At the DFT (r2SCAN) level, a neutral In vacancy (site 3 of 3) in monoclinic In3Ga4P6As (Cm) (28-atom simulation cell) (remark: doubtful: the moment doesn't fit the electron count, so bands are partly filled on this k-mesh) shows a net magnetic moment of the simulation cell (spin only) of 1.881 μ_B and a maximum atom-resolved spin moment of 0.435 μ_B.

According to TASK, a substitutional Ni impurity at the Mo site (site 1 of 2) in β′-MoO3 (substitution level 1/8) has a net magnetic moment of the simulation cell (spin only) of 2 μ_B and a maximum atom-resolved spin moment of 0.915 μ_B.

According to DFT-PBEsol, a substitutional Fe impurity at the Ca site in cubic CaSiO3 perovskite (substitution level 1/8) has a net magnetic moment of the simulation cell (spin only) of 4 μ_B and a maximum atom-resolved spin moment of 3.574 μ_B.

According to rVV10, a substitutional Re impurity at the Hf site in 1T-HfS2 (substitution level 1/9) has a net magnetic moment of the simulation cell (spin only) of 3 μ_B and a maximum atom-resolved spin moment of 1.751 μ_B.

At the HSE12 level, a substitutional W impurity at the Bi site in tetragonal La2BiSbTe2 (P-4m2) (substitution level 1/4) (remark: doubtful) shows a net magnetic moment of the simulation cell (spin only) of 5 μ_B.

At the DFT (r2SCAN) level, a neutral Rb vacancy in trigonal RbK3Na2As2 (P3m1) (32-atom simulation cell) shows a net magnetic moment of the simulation cell (spin only) of 0.999 μ_B and a maximum atom-resolved spin moment of 0.112 μ_B.

At the MS1 level, a substitutional Al impurity at the Sn site in rhombohedral Sr4HgSn2 (R-3m) (substitution level 1/8) (remark: doubtful) shows a net magnetic moment of the simulation cell (spin only) of 1 μ_B and a maximum atom-resolved spin moment of 0.065 μ_B.

At the HSEsol level, a neutral Fe vacancy in Sr3FeN3 (P63/m) (28-atom cell) shows a net magnetic moment of the simulation cell (spin only) of 2 μ_B and a maximum atom-resolved spin moment of 1.877 μ_B.

According to MS2, a substitutional Ta impurity at the Ga site in wurtzite GaP (substitution level 1/18) has a net magnetic moment of the simulation cell (spin only) of 2 μ_B and a maximum atom-resolved spin moment of 1.033 μ_B.

According to DFT (LDA), a substitutional Ni impurity at the Cu site (2-fold site) in triclinic CuSbS2 (P-1) (substitution level 1/8) (remark: doubtful) has a net magnetic moment of the simulation cell (spin only) of 0.000 μ_B and a maximum atom-resolved spin moment of 0.000 μ_B.

According to DFT-PBEsol, a substitutional In impurity at the Pb site in orthorhombic Rb2PbTe2 (Ibam) (substitution level 1/6) has a net magnetic moment of the simulation cell (spin only) of 0.998 μ_B and a maximum atom-resolved spin moment of 0.199 μ_B.

At the hybrid DFT (HSE06) level, a substitutional Be impurity at the Al site in cubic Sr2AlNbO6 (Fm-3m) (substitution level 1/4) (remark: doubtful) shows a net magnetic moment of the simulation cell (spin only) of 0.500 μ_B and a maximum atom-resolved spin moment of 0.065 μ_B.

According to DFT-PBEsol, a substitutional Br impurity at the S site (8-fold site) in hexagonal Rb6HgS4 (P63mc) (substitution level 1/16) (remark: doubtful: the moment doesn't fit the electron count, so bands are partly filled on this k-mesh) has a net magnetic moment of the simulation cell (spin only) of 0.555 μ_B and a maximum atom-resolved spin moment of 0.014 μ_B.

According to r2SCAN+rVV10, a neutral Mg vacancy (site 6 of 6) in Mg14Ge5O24 (Pbam) (86-atom cell) has a net magnetic moment of the simulation cell (spin only) of 2 μ_B and a maximum atom-resolved spin moment of 0.568 μ_B.

According to r2SCAN+rVV10, Ag substituting for Pb in PbTi3O7 (P21/m) (1 in 4) has a net magnetic moment of the simulation cell (spin only) of 1 μ_B and a maximum atom-resolved spin moment of 0.422 μ_B.

At the BEEF-vdW level, neutral O at an interstitial site in rhombohedral NaN3 (R-3m) (32-atom simulation cell) shows a net magnetic moment of the simulation cell (spin only) of 2 μ_B and a maximum atom-resolved spin moment of 0.766 μ_B.